Computed values

Within HSE06 + Boltzmann transport with a constant mean free path, beta-PdH (structure optimized with r2SCAN) (remark: the same calculation in r2SCAN missed its lab check; the lattice has imaginary phonons at 295 K in one or more functionals) is found to have a low-field ordinary Hall constant at 295 K (positive if hole-like) of -0.253 ×10⁻¹⁰ m³/C.

Within HSE06 on r²SCAN geometries, an O atom (neighbours Zn at 1.96 Å (which has 4 O), Zn at 2.08 Å (4 O), In at 2.12 Å (6 O), In at 2.37 Å (5 O); 2.51 Å from the defect) at interstitial H (charge -1; as H on metal; nearest metals Zn at 1.7 Å, In at 1.9 Å, Zn at 2.6 Å, Zn at 2.8 Å and Zn at 3.2 Å) in amorphous In-Zn mixed oxide with a molar In-to-Zn ratio of 1:3 (remark: such values missed their lab check; a learned potential made the glass; usually not the lowest form at this charge) is found to have a ¹⁷O C_Q of 2.75 MHz and a η$_Q$ of 0.86.

the gas-phase ligand-exchange reaction Si(OCH$_3$)$_4$ + BH$_3$ → SiH(OCH$_3$)$_3$ + BH$_2$OCH$_3$ was studied in ωB97M-V//ωB97X-D3(BJ), where its Eckart transmission coefficient for the highest-energy transition state at 100 °C equals 1, its Eckart transmission coefficient for the highest-energy transition state at 200 °C equals 1, its Eckart transmission coefficient for the highest-energy transition state at 300 °C equals 1 and its Eckart transmission coefficient for the highest-energy transition state at 400 °C equals 1.

Within ωB97M-V//ωB97X-D3(BJ), the gas-phase dissociation Ir(Me-amd)(CO)⁻ (rearranged) → Ir(CO) + Me-amd⁻ (Me-amd: N,N'-dimethylacetamidinato) (remark: not checked against measurements) is found to have a dissociation energy D_0 of 3.08 eV.

Within HSE06 on r²SCAN geometries, an O atom (bonded to 3 Ga; 2.69 Å from the defect) at an O vacancy holding one H (charge -1; as H on metal; the missing O was bonded to 1 In and 2 Ga; nearest metals Ga at 1.4 Å, In at 1.9 Å, Ga at 2.1 Å, In at 3.4 Å and Ga at 3.5 Å) in amorphous In-Ga-Zn-O (In:Ga:Zn = 1:4:1) (remark: such values missed their lab check; a learned potential made the glass; metals trap two of the electrons, and in HSE06 such forms are almost never as stable as charge +1) is found to have a ¹⁷O C_Q of 5.49 MHz.

Within HSE06-D3(BJ)//r²SCAN+rVV10, the etch step (*Ge)2(*GeH)Ge(SH) + HF(g) + HF(g) → (*Ge)2(*GeH)GeF + HF(g) + H2S(g) (HF replacing SH, with a second HF as the proton's relay) on Ge(100) 2×1 with each dimer SH-capped on one atom and H-capped on the other, the SH-capped atoms all on the same side of the row (at a site where one Ge atom starts bonded to S at 2.26, Ge at 2.45, Ge at 2.46, Ge at 2.50 Å, 1.28 nm² cell) (remark: not checked against measurements) is found to have a ΔE$_{co}$-ads of the two molecules prior to reaction (negative means binding) of -0.80 eV, a net reaction energy including product desorption, relative to the separated reactants of 0.34 eV, a reaction energy from the separated reactants to the adsorbed products, before desorption of -0.42 eV and a combined desorption energy of the two gas-phase products of 0.77 eV.

Within LAK on r²SCAN geometries, a Ga atom (neighbours O at 1.81, 1.85, 1.86 and 1.86 Å; nearest metal Ga at 3.15 Å; 3.82 Å from the defect) at an O vacancy (charge +2; the missing O was bonded to 3 In and 1 Ga; nearest metals In at 2.4 Å, In at 2.4 Å, In at 2.7 Å, Ga at 3.0 Å and Ga at 3.5 Å) in amorphous In-Ga mixed oxide with a molar In-to-Ga ratio of 3:1 (remark: such values missed their lab check; a learned potential made the glass; includes a lasting rearrangement of the glass) is found to have a ⁷¹Ga C_Q of -10.4 MHz and a η$_Q$ of 0.73.

Within LC-ωPBE-D3(BJ)/SMD//B3LYP-D4 with no outer waters, the reaction of [Mn(H$_2$O)$_6$]²⁺ with H$_3$SiO$_4$⁻ in water to give [Mn(H$_3$SiO$_4$)(H$_2$O)$_5$]⁺ and H$_2$O (ligand, in any protonation state: silicate) (remark: the same calculation in ωB97M-V/SMD missed its lab check; the method's mean absolute error on like measurements is 8.8 log units) is found to have a log10 of the complex formation constant at 25 °C of 9.5.